1. gaseous CrF5⁺, singlet, in loosely held pieces, cation of: chromium pentafluoride: ωB97X-D3(BJ) (remark: a ground state's spin is unsure) Hirshfeld partial charge on chromium 1.08 e, min. signed Hirshfeld charge on one F atom -0.05 e, most positive fluorine Hirshfeld atomic charge 0.11 e
2. gaseous CrOBr2⁺, doublet, cation of: dibromooxochromium: ωB97X-D3(BJ) Hirshfeld partial charge on chromium 0.79 e, Hirshfeld partial charge on oxygen -0.11 e, Hirshfeld charge q(Br) per atom 0.16 e, Hirshfeld spin density on Cr 1.56, Hirshfeld spin density on O -0.21, Hirshfeld spin on each Br -0.18
3. gaseous Cr(PF3), name: (trifluorophosphine)chromium: ωB97X-D3(BJ) Hirshfeld partial charge on chromium -0.07 e, sum of Hirshfeld atomic charges over the PF₃ ligand 0.07 e, Hirshfeld spin density on Cr 5.75, Hirshfeld spin population on the trifluorophosphine ligand 0.24
4. gaseous CrO2HEt⁻, doublet, rearranged, anion of: ethylhydridodioxochromium: ωB97X-D3(BJ) Hirshfeld partial charge on chromium 0.46 e, Hirshfeld charge q(O) per atom -0.49 e, Hirshfeld spin density on Cr 1.06, Hirshfeld spin on each O -0.04
5. gaseous Cr(acac)3, name: tris(acetylacetonato)chromium: ωB97X-D3(BJ) Hirshfeld partial charge on chromium 0.60 e, Hirshfeld charge on each acetylacetonato ligand -0.20 e, Hirshfeld spin density on Cr 2.76, Hirshfeld spin population on each acetylacetonato ligand 0.08
6. gaseous CrBr⁺, quintet, cation of: chromium monobromide: ωB97X-D3(BJ) Hirshfeld partial charge on chromium 1.07 e, Hirshfeld partial charge on bromine -0.07 e, Hirshfeld spin density on Cr 3.95, Hirshfeld spin density on Br 0.05
7. gaseous CrOCl4, name: tetrachlorooxochromium: ωB97X-D3(BJ) Hirshfeld partial charge on chromium 0.56 e, Hirshfeld partial charge on oxygen -0.17 e, min. signed Hirshfeld charge on one Cl atom -0.18 e, most positive chlorine Hirshfeld atomic charge -0.01 e
8. gaseous Cr(acac)⁻, septet, anion of: (acetylacetonato)chromium: ωB97X-D3(BJ) Hirshfeld partial charge on chromium -0.41 e, net Hirshfeld charge on the acetylacetonato ligand -0.59 e, Hirshfeld spin density on Cr 5.78, Hirshfeld spin population on the acetylacetonato ligand 0.22